Computed values

H3KRb2 [Immm, No. 71] | r2SCAN+rVV10 shifted to the HSE06 gap | energy at which direct absorption first reaches 1 per micrometre 4.06 eV | calculated optical absorption onset relative to Eg 0.01 eV | energy at which direct absorption first reaches 10 per micrometre 4.22 eV | direct absorption coefficient at 589 nm 0.00 per μm | ideal solar conversion efficiency of a 0.5 micron thick PV cell without phonon-assisted absorption 0.0 %
C10H17N3O5S [P21, No. 4] | r2SCAN+rVV10 shifted to the HSE06 gap | energy at which direct absorption first reaches 1 per micrometre 3.35 eV | calculated optical absorption onset relative to Eg 0.00 eV | energy at which direct absorption first reaches 10 per micrometre 3.36 eV | direct absorption coefficient at 589 nm 0.00 per μm | ideal solar conversion efficiency of a 0.5 micron thick PV cell without phonon-assisted absorption 2.0 %
Ca2O6TaV [P-1, No. 2] | r2SCAN+U shifted to the HSE06 gap | energy at which direct absorption first reaches 1 per micrometre 2.88 eV | calculated optical absorption onset relative to Eg 0.16 eV | energy at which direct absorption first reaches 10 per micrometre 2.88 eV | direct absorption coefficient at 589 nm 0.00 per μm | ideal solar conversion efficiency of a 0.5 micron thick PV cell without phonon-assisted absorption 5.1 %
C12H14Br2SiZr [C2/c, No. 15] | r2SCAN+rVV10 shifted to the HSE06 gap | energy at which direct absorption first reaches 1 per micrometre 3.56 eV | calculated optical absorption onset relative to Eg 0.04 eV | energy at which direct absorption first reaches 10 per micrometre 4.08 eV | direct absorption coefficient at 589 nm 0.00 per μm | ideal solar conversion efficiency of a 0.5 micron thick PV cell without phonon-assisted absorption 1.0 %